CuGaS2 (Ima2) was studied in SevenNet-0 (machine-learned potential), where its shear modulus (Hill average) equals 24.55 GPa, its Young's modulus (Hill average) equals 65.63 GPa, its highest zone-centre vibration of the computed cell equals 353.4 cm⁻¹, its energy relative to the P-4m2 order equals 38.07 meV/atom, its Poisson's ratio (Hill average) equals 0.337 and its longitudinal speed of sound in a polycrystal equals 4.838 km/s. Within PET-OMat-S (machine-learned potential), Fe7Co5PdNi (P4mm) is found to have a shear modulus (Hill average) of 54.88 GPa, a Young's modulus (Hill average) of 148.6 GPa, an elastic constant C11 of 201.3 GPa, an elastic constant C12 of 139.8 GPa, an elastic constant C13 of 161.0 GPa and an elastic constant C33 of 196.4 GPa. Within EAM (force field), TaPd3 (Pmmn) (in the unit cell of TaNi3) is found to have a shear modulus (Hill average) of 127.9 GPa, a Young's modulus (Hill average) of 360.9 GPa, a Poisson's ratio (Hill average) of 0.411, a longitudinal speed of sound in a polycrystal of 6.964 km/s, a transverse speed of sound in a polycrystal of 2.711 km/s and an elastic Debye temperature of 400.4 K. MoMnFeGa (P-43m) was studied in MACE-MPA-0 (machine-learned potential), where its shear modulus (Hill average) equals 84.53 GPa, its Young's modulus (Hill average) equals 223.2 GPa, its elastic constant C11 equals 265.8 GPa, its elastic constant C12 equals 178.0 GPa, its elastic constant C44 equals 130.8 GPa and its Poisson's ratio (Hill average) equals 0.321. Within PET-OMat-S (machine-learned potential), CeLi2In (P4/mmm) (remark: doubtful: it relaxed to a cell whose proportions differ from the given one's by over 8%) is found to have a shear modulus (Hill average) of 23.13 GPa, a Young's modulus (Hill average) of 52.47 GPa, an elastic constant C11 of 54.46 GPa, an elastic constant C12 of 7.15 GPa, an elastic constant C13 of 14.47 GPa and an elastic constant C33 of 35.80 GPa. PdCu2Al3 (P4/mmm) was studied in MACE-MPA-0 (machine-learned potential), where its shear modulus (Hill average) equals 31.85 GPa, its Young's modulus (Hill average) equals 88.22 GPa, its elastic constant C11 equals 132.0 GPa, its elastic constant C12 equals 122.7 GPa, its elastic constant C13 equals 118.0 GPa and its elastic constant C33 equals 183.4 GPa. CdAl2O4 (R3m) was studied in DFT (PBEsol) (remark: doubtful: the cell is unstable against strain in DFT), where its shear modulus (Hill average) equals 61.34 GPa, its Young's modulus (Hill average) equals 165.3 GPa, its elastic constant C11 equals 283.2 GPa, its elastic constant C12 equals 130.0 GPa, its elastic constant C13 equals 119.1 GPa and its elastic constant C33 equals 326.5 GPa. Cu4Ag3In3Sn2 (R3m) was studied in PET-OMat-S (machine-learned potential), where its shear modulus (Hill average) equals 13.49 GPa, its Young's modulus (Hill average) equals 37.84 GPa, its elastic constant C11 equals 96.22 GPa, its elastic constant C12 equals 51.93 GPa, its elastic constant C13 equals 50.97 GPa and its elastic constant C33 equals 85.63 GPa. Pb3CdBi (P21/m) was studied in SevenNet-l3i5 (machine-learned potential) (remark: doubtful: it relaxed to a cell whose proportions differ from the given one's by over 8%), where its shear modulus (Hill average) equals 2.92 GPa, its Young's modulus (Hill average) equals 8.49 GPa, its Poisson's ratio (Hill average) equals 0.454, its longitudinal speed of sound in a polycrystal equals 1.849 km/s, its transverse speed of sound in a polycrystal equals 0.538 km/s and its elastic Debye temperature equals 58.10 K. In6PAs2Sb3 (P1) was studied in PET-MAD-S 1.6 (machine-learned potential), where its shear modulus (Hill average) equals 22.84 GPa, its Young's modulus (Hill average) equals 59.42 GPa, its Poisson's ratio (Hill average) equals 0.301, its Vickers hardness (empirical estimate) equals 3.449 GPa, its longitudinal speed of sound in a polycrystal equals 3.817 km/s and its transverse speed of sound in a polycrystal equals 2.037 km/s. Cu7Ru (Fm-3m) was studied in PET-OMat-S (machine-learned potential), where its shear modulus (Hill average) equals 48.50 GPa, its Young's modulus (Hill average) equals 131.7 GPa, its elastic constant C11 equals 243.9 GPa, its elastic constant C12 equals 81.34 GPa, its elastic constant C13 equals 139.3 GPa and its elastic constant C33 equals 184.4 GPa. cinnabar (HgS) (P3221) was studied in rev-vdW-DF2, where its shear modulus (Hill average) equals 13.80 GPa, its Young's modulus (Hill average) equals 34.47 GPa, its elastic constant C11 equals 38.19 GPa, its elastic constant C12 equals 8.95 GPa and its elastic constant C13 equals 16.68 GPa. In experiments on it, the C11 is 35 GPa (α, 300 K), the C12 is 7.02 GPa (cinnabar, single crystal) and the C13 is 8.66 GPa (α (cinnabar), single crystal, constant electric field).